Computed values

Calculations on a (010) slab of monoclinic GaNbO₄ (gallium niobate) (P2/c, no. 13) (16.7 Å thick) with WC yield an electron affinity (EA) of 4.5 eV.

With r²SCAN, we obtain for the neutral point defect Va_Ca (site 2 of 3) in monoclinic SrCa₅Ag₆ (P2/m, no. 10) (24 atoms per supercell, pure elements as reference) a defect formation enthalpy ΔH_f of 0.8 eV.